Calculated properties

Cu$_{2}$ZnSiSe$_{2}$S$_{2}$ (C2) was studied in HSE06, where its calculated minimum direct energy gap equals 2.06 eV.
Within HSE06, Cu$_{2}$HgSiTe$_{2}$Se$_{2}$ (Fmm2) is found to have a calculated minimum direct energy gap of 0.86 eV.